compound  space group  theory  mean distance between the platinum site and the 10 closest atoms [Å]
Ge3Ni3PtSi  Pm  r²SCAN  2.627
ordered PtGe0.5Si0.5  P21/m  PBE  2.737
Pt4GeSi3  Pm  LDA  2.669